Computed values

PBEsol on HSE06 geometries predicts that cadmium at an interstitial site (Cd_{i}) in diamond cubic silicon (charge +1, spin 1/2, about Td symmetry, nucleus: Si with 4 Si at 2.34 to 2.47 Å and 1 Cd at 2.54 Å, 2.54 Å from the atom with the most spin, mean of 4 alike) (remark: this charge is never the stable one; probably depends on the cell's size; the isotropic part lacks core polarization) has an isotropic ²⁹Si hyperfine coupling a of -50.6 MHz and an axial ²⁹Si hyperfine coupling b (A∥ = a + 2b) of 0.30 MHz.
PBEsol on HSE06 geometries gives Cr on Si's site in 4H-SiC [P63mc] (4H polytype, charge +1, spin 1/2, on the hexagonal site of Si, about C1 symmetry, nucleus: Si with 4 C at 1.87 to 1.91 Å, 3.1 Å from the atom with the most spin, the higher in isotropic coupling's size of 2 such) (remark: the isotropic part lacks core polarization) an isotropic ²⁹Si hyperfine coupling a of -15.4 MHz and an axial ²⁹Si hyperfine coupling b (A∥ = a + 2b) of -2.54 MHz.